Computed values

Si impurity in a Σ7 [-111](321) symmetric tilt boundary of FCC Ir, solute coverage of 1.21 nm⁻²
functional: r2SCAN
remark: this method missed its lab check
strongest-binding-site segregation energy, relative to the most stable site in bulk Ir (negative if bound): -0.91 eV